AgVWO₆ in #163 by r²SCAN -> DOS effective mass md* of the conduction band 5.1 m₀, conduction-band effective DOS at 300 K 2.9e+20 cm⁻³, energy distance from the lowest conduction band to the next 0.00 eV, hole effective mass 0.93 m₀, effective hole mass for density of states calculations 2.2 m₀, valence-band effective DOS at 300 K 8.4e+19 cm⁻³
CaAg₃F₆ in #65 by r²SCAN -> DOS effective mass md* of the conduction band 19 m₀, conduction-band effective DOS at 300 K 2e+21 cm⁻³, energy difference from the first conduction band to the next with the same spin 1.56 eV, hole effective mass 14 m₀, effective hole mass for density of states calculations 12 m₀, valence-band effective DOS at 300 K 1e+21 cm⁻³
Y4TiO4Se4 in C2/m by r²SCAN -> DOS effective mass md* of the conduction band 1.4 m₀, conduction-band effective DOS at 300 K 4.2e+19 cm⁻³, energy distance from the lowest conduction band to the next 1.17 eV, hole effective mass 0.70 m₀, effective hole mass for density of states calculations 1.8 m₀, valence-band effective DOS at 300 K 5.9e+19 cm⁻³
BaCaAsCl in R3m by r2SCAN+rVV10 -> DOS effective mass md* of the conduction band 1.2 m₀, conduction-band effective DOS at 300 K 3.1e+19 cm⁻³, energy distance from the lowest conduction band to the next 2.06 eV, hole effective mass 2.8 m₀, effective hole mass for density of states calculations 4.5 m₀, valence-band effective DOS at 300 K 2.4e+20 cm⁻³
Bi₂CoAlO₆ in #146 by r2SCAN+U -> DOS effective mass md* of the conduction band 2.1 m₀, conduction-band effective DOS at 300 K 7.8e+19 cm⁻³, energy distance from the lowest conduction band to the next 0.75 eV, hole effective mass 1.8 m₀, effective hole mass for density of states calculations 2.5 m₀, valence-band effective DOS at 300 K 9.9e+19 cm⁻³
cubanite (CuFe₂S₃) by r²SCAN -> DOS effective mass md* of the conduction band 6.2 m₀, conduction-band effective DOS at 300 K 3.8e+20 cm⁻³, energy difference from the first conduction band to the next with the same spin 0.00 eV, hole effective mass 1.6 m₀, effective hole mass for density of states calculations 2.9 m₀, valence-band effective DOS at 300 K 1.2e+20 cm⁻³
TlMnFeCl6 in P312 by r2SCAN+U+rVV10 -> DOS effective mass md* of the conduction band 21 m₀, conduction-band effective DOS at 300 K 2.4e+21 cm⁻³, energy difference from the first conduction band to the next with the same spin 0.01 eV, hole effective mass 1.5 m₀, effective hole mass for density of states calculations 2.0 m₀, valence-band effective DOS at 300 K 7.3e+19 cm⁻³
Ba5Bi2O10 in Cc by r²SCAN -> DOS effective mass md* of the conduction band 0.69 m₀, conduction-band effective DOS at 300 K 1.4e+19 cm⁻³, energy distance from the lowest conduction band to the next 0.19 eV, hole effective mass 42 m₀, effective hole mass for density of states calculations 20 m₀, valence-band effective DOS at 300 K 2.3e+21 cm⁻³
AcVO₄ in #141 by r²SCAN -> DOS effective mass md* of the conduction band 1.3 m₀, conduction-band effective DOS at 300 K 3.6e+19 cm⁻³, energy distance from the lowest conduction band to the next 0.60 eV, hole effective mass 2.0 m₀, effective hole mass for density of states calculations 7.5 m₀, valence-band effective DOS at 300 K 5.1e+20 cm⁻³
CsNa₂SbS₄ in #121 by r2SCAN+rVV10 -> DOS effective mass md* of the conduction band 1.0 m₀, conduction-band effective DOS at 300 K 2.7e+19 cm⁻³, energy distance from the lowest conduction band to the next 1.83 eV, hole effective mass 3.3 m₀, effective hole mass for density of states calculations 6.5 m₀, valence-band effective DOS at 300 K 4.2e+20 cm⁻³
C₁₀H₁₈I₂O₄Sn in #15 by r2SCAN+rVV10 -> DOS effective mass md* of the conduction band 9.4 m₀, conduction-band effective DOS at 300 K 7.2e+20 cm⁻³, energy distance from the lowest conduction band to the next 0.00 eV, hole effective mass 2.7 m₀, effective hole mass for density of states calculations 5.9 m₀, valence-band effective DOS at 300 K 3.6e+20 cm⁻³
C₁₁H₁₄ClNO₃S in #2 by r2SCAN+rVV10 -> DOS effective mass md* of the conduction band 5.5 m₀, conduction-band effective DOS at 300 K 3.2e+20 cm⁻³, energy distance from the lowest conduction band to the next 0.16 eV, hole effective mass 9.7 m₀, effective hole mass for density of states calculations 8.7 m₀, valence-band effective DOS at 300 K 6.5e+20 cm⁻³